Formula & Symmetry & Case & Functional & Remark & Result \\
\hline
NH-covered Si-terminated NiSi2(111) & - & lateral cell area: 1.15 nm² & RPBE//rev-vdW-DF2 & not checked against measurements; the surface itself rearranges; at best metastable in rev-vdW-DF2 & ΔE_f per adsorbate at 9.5 nm^-2 vs. NH3(g) and H2(g), mean 0.47 eV; ΔE_f per adsorbate at 13.0 nm^-2 vs. NH3(g) and H2(g), mean 0.70 eV \\
H-covered Si(111) with one adatom bound to each topmost Si & - & etch step (*Si)SiI3 + HCl(g) → *SiH + SiI3Cl(g) (HCl breaking the last Si-Si back bond), 1.15 nm² slab model & r2SCAN+rVV10 & its k-points omit Γ, so the gap may be too wide & E_LUMO of the reacted slab (E_vac = 0, any gas product removed) -3.62 eV \\
tetragonal ScSn2 & No. 141 & structure optimized with r2SCAN & PBEsol + Boltzmann transport with a constant mean free path & not checked against measurements & [ρ(B) − ρ(0)]/ρ(0) (orbital, B ⊥ J, mean of three axes, Bλ = 100 T nm) 4.4 %; [ρ(B) − ρ(0)]/ρ(0) (orbital, B ⊥ J, mean of three axes, Bλ = 1000 T nm) 89 %; orbital contribution to the longitudinal magnetoresistance at Bλ = 100 T nm, averaged over x, y and z 1.8 %; orbital contribution to the longitudinal magnetoresistance at Bλ = 1000 T nm, averaged over x, y and z 24 % \\
α-cristobalite SiO2(101) terminated by 4.9 non-geminal single silanol groups per nm² & - & reaction O-SiMe3* + Hf(NEtMe)4 → O-Hf(NEtMe)3* + SiMe3(NEtMe) (inhibitor's displacement; following O-H* + SiMe3(NMe2) → O-SiMe3* + HNMe2; the grafted Si is bonded to one O of the surface), lateral cell area of 1.63 nm² & ωB97M-V//r2SCAN+rVV10 & not checked against measurements; other bonds change too & reaction energy ΔE, separated reactants → separated products -2.00 eV; energy of the adsorbed products relative to the separated reactants, before desorption -1.01 eV \\